DFT results

the Ta-Mo compound Ta3Mo5 (P4/mmm) was studied in HSE12s, where its volume equals 16 A^3/atom.
the Sc-Ir compound Sc4Ir3 (R-3m) ([11-20] axis strained uniaxially by +1%) was studied in vdW-DF2, where its density of states N(E) averaged over approximately EF ± 0.2 eV equals 0.559 states/eV per atom.
Hf4AuGeC2 (P-6m2) (+3% (0001) biaxial strain) was studied in r²SCAN, where its density of states N(E) averaged over approximately EF ± 0.2 eV equals 0.441 states/eV per atom, its energy relative to the unstrained structure equals 26.76 meV atom⁻¹ and its direction-averaged in-plane stress σip (positive for tension) equals 8.283 GPa.
nickel platinum silicide (NiPt3Si8) (Pm-3m) (+2.4% (110) biaxial strain) was studied in PBEsol, where its reflectance at 589 nm equals 44.85 %, its index of refraction n for 193 nm light equals 1.980 and its imaginary refractive index (193 nm) equals 2.360.
chromium tungsten nitride (CrWN2) (Cm) (-1.5% (001) biaxial strain) was studied in PBEsol, where its volume equals 9 A^3/atom.
CoNi7 (P-6m2) was studied in HSE06 (remark: doubtful: it includes the strain energy of another functional's geometry), where its heat of formation equals 0.0 eV atom⁻¹.
RbBrCl2 (R-3m) (+2% (0001) biaxial strain) was studied in LDA, where its electron effective mass equals 0.88 mₑ.
the Fe-Co-Ni compound Fe5Co4Ni (P4/mmm) was studied in PBEsol, where its density of states N(E) averaged over approximately EF ± 0.2 eV equals 0.974 states/eV per atom, its spin polarisation of the electronic states near the Fermi level equals -70.80 % and its maximum site-projected spin moment equals 2.715 Bohr magnetons.
Ba2TlPCl2 (P-6m2) ([1-100] axis strained uniaxially by -2.25%) was studied in PBEsol, where its calculated energy band gap equals 0.6 eV.
NiAsO2 (P1) (alternating spin-up and spin-down (110) planes) was studied in HSE06, where its net spin moment equals 0.0 μ_B/atom.
Within r²SCAN, barium tin hydride (Ba4SnH10) (I4/m) is found to have a hole effective mass mh* harmonically averaged over directions of 0.601 mₑ.
Within HSE06, barium indium telluride (Ba2InTe4) (P21/m) is found to have a density of states N(E) averaged over approximately EF ± 0.4 eV of 0.052 states/eV per atom.
Within SevenNet-0 (machine-learned potential), Mg2AgGaSeS3 (Cm) is found to have an incompressibility of 51 GPa.
the Zr-Au compound Zr5Au3 (P4/mmm) was studied in r²SCAN, where its density of states N(E) averaged over approximately EF ± 0.2 eV equals 0.702 states/eV per atom, its polycrystalline shear modulus in the Voigt-Reuss-Hill approximation equals 38.88 GPa, its Young's modulus (Voigt–Reuss–Hill average) equals 106.1 GPa, its elastic tensor component C11 equals 178.4 GPa, its elastic tensor component C12 equals 93.65 GPa and its elastic tensor component C13 equals 118.4 GPa.
zirconium niobium molybdenum sulfide (ZrNbMo2S8) (P-6m2) was studied in MS-B86bl, where its density of states N(E) averaged over approximately EF ± 0.4 eV equals 0.299 states/eV per atom.
Within HSE06, TiNbMoCo (Imm2) (remark: doubtful: the cells may be in different spin or electronic states, so their differences needn't come from the stated change) is found to have a volume of 15 A^3/atom.
thallium bismuth sulfide (TlBiS) (C2/m) was studied in HSE06+D3(BJ), where its calculated energy band gap equals 0.0 eV.
lanthanum nickel oxide (LaNiO2) (R-3m) was studied in PBEsol, where its net spin moment equals 0.2 μ_B/atom.
Within PBEsol+DMFT, C6H23N3NiO7Te (P-1) is found to have a largest long-lived d-shell local moment in the paramagnetic state of 1.846 Bohr magnetons and a maximum instantaneous local moment of a d shell of 1.888 Bohr magnetons.
Within vdW-DF2, lead aluminum niobium oxide (Pb2AlNbO6) (Fm-3m) (cell parameters taken from Ba2AlNbO6) is found to have an incompressibility of 128 GPa.
Within PBEsol, Pb3Te4 (C2/m) is found to have a crystallographic density Dx of 7.840 g cm⁻³, a mean nearest-neighbour distance of 3.021 Å, a lattice parameter a of 7.946 Å, a lattice parameter b of 4.538 Å, a unit cell dimension c of 13.34 Å and a β (conventional cell) of 94.32 deg.
Ge3Si (P21/m) (+1% (001) biaxial strain) was studied in r²SCAN, where its volume equals 22 A^3/atom.
Within LDA, the Fe-Zn compound Fe3Zn (Fm-3m) is found to have a density of states N(E) averaged over approximately EF ± 0.2 eV of 1.149 states/eV per atom, a mean Fermi velocity ⟨vF⟩ of 1.732 10⁵ m/s, a spin polarisation of the electronic states near the Fermi level of -52.49 % and a maximum site-projected spin moment of 2.205 Bohr magnetons.
HfTiS4 (C2/m) was studied in r2SCAN+D3(BJ), where its volume equals 21 A^3/atom.